First-principles data

Crystal & System & Functional & Remark & Result \\
\hline
intermediate in the gas-phase ligand metathesis RuCl4 + BH3 → RuHCl3 + BH2Cl & singlet, with both the old and the new bonds & ωB97X-D3(BJ) & - & d(B–Cl) for the bond formed by the reaction 1.79 Å; MBO of the B–Cl bond that forms in the reaction 1.11 \\
gaseous [BCl2I]2 & - & PBE0-D3(BJ) & - & coordination bond length B-Cl, central atom to ligand 1.734 Å; coordination bond length B-I, central atom to ligand 2.121 Å; IAO partial charge of the central B atom -0.02 e; central-atom B charge from Bader charge analysis 1.62 e; separation of the two central atoms 4.124 Å \\
transition state for the gas-phase ligand-exchange reaction SiCl(CH3)3 + BH3 → SiH(CH3)3 + BH2Cl & singlet path & ωB97X-D3(BJ) & - & interatomic distance R(B-Cl) of the incipient bond 1.95 Å; MBO of the forming B–Cl bond 0.75 \\
intermediate in the gas-phase ligand metathesis BCl3 + AlI3 → BCl2I + AlClI2 & singlet, with both the old and the new bonds & ωB97X-D3(BJ) & - & scissile B–Cl bond distance 1.96 Å; Mayer bond index of the B-Cl bond that the reaction cleaves 0.80; scissile Al–I bond distance 2.58 Å; Mayer bond index of the Al-I bond that the reaction cleaves 0.79; d(B–I) for the bond formed by the reaction 2.35 Å; MBO of the B–I bond that forms in the reaction 0.78 \\
an intermediate of the gas-phase ligand exchange MoO2Cl2 + BH3 → MoH(O)2Cl + BH2Cl & singlet, with both the old and the new bonds & ωB97X-D3(BJ) & - & d(B–Cl) for the bond formed by the reaction 1.93 Å; MBO of the B–Cl bond that forms in the reaction 0.73 \\
the transition state of the gas-phase silylation BCl3 + Si2H6 → BCl2SiH3 + SiH3Cl & singlet path & ωB97X-D3(BJ) & - & interatomic distance R(B-Cl) of the cleaving bond 1.87 Å; Mayer bond index of the breaking B···Cl bond 1.00; breaking Si–Si bond length 2.77 Å; breaking-bond Si-Si bond order (Mayer) 0.33; interatomic distance R(B-Si) of the incipient bond 2.15 Å; MBO of the forming B–Si bond 0.68 \\
an intermediate of the gas-phase ligand exchange MoOCl3 + BH3 → MoH(O)Cl2 + BH2Cl & doublet, with both the old and the new bonds & ωB97X-D3(BJ) & - & d(B–Cl) for the bond formed by the reaction 1.93 Å; MBO of the B–Cl bond that forms in the reaction 0.74 \\
gaseous BCl3(CO) & - & PBE0-D3(BJ) & - & coordination bond length B-Cl, central atom to ligand 1.815 Å; coordination bond length B-C, central atom to ligand 1.633 Å; IAO partial charge of the central B atom 0.03 e; central-atom B charge from Bader charge analysis 2.04 e \\
intermediate in the gas-phase ligand metathesis BCl3 + BH3 → BHCl2 + BH2Cl & singlet, with both the old and the new bonds & ωB97X-D3(BJ) & - & scissile B–Cl bond distance 1.92 Å; Mayer bond index of the B-Cl bond that the reaction cleaves 0.78; scissile B–H bond distance 1.32 Å; Mayer bond index of the B-H bond that the reaction cleaves 0.51; d(B–H) for the bond formed by the reaction 1.33 Å; MBO of the B–H bond that forms in the reaction 0.46 \\
gaseous BCl(PH3) & name: chloro(phosphine)boron & ωB97X-D3(BJ) & a ground state's spin is unsure; the neutral has a lower form & B–Cl distance 1.718 Å; B–P distance 2.967 Å; angle Cl-B-P 111 ° \\
gaseous BCl2(PH3) & name: dichloro(phosphine)boron & ωB97X-D3(BJ) & - & center–ligand internuclear distance R(B–Cl) 1.774 Å; B–P distance 1.847 Å; bond angle ∠(Cl–B–Cl) 123 °; angle Cl-B-P 118 ° \\
gas-phase ligand exchange BCl3 + Al(N(CH3)2)3 → BCl2N(CH3)2 + Al(N(CH3)2)2Cl & - & ωB97X-D3(BJ) & - & d(B-Cl) for the reacting bond of reactant 1 1.74 Å; Mayer bond order of the first reactant's reacting boron–chlorine bond 1.33; Hirshfeld partial charge on the B atom of the first reactant 0.16 e; internuclear distance of the reacting Al–N bond in the second reactant 1.78 Å; Mayer's bond order for the reacting aluminum-nitrogen bond in the second-listed reactant 1.11; Hirshfeld charge at the Al center of the second reactant 0.58 e \\
gaseous BCl2(OPh) & - & PBE0-D3(BJ) & - & coordination bond length B-Cl, central atom to ligand 1.749 Å; coordination bond length B-O, central atom to ligand 1.341 Å; IAO partial charge of the central B atom 0.35 e; central-atom B charge from Bader charge analysis 2.19 e \\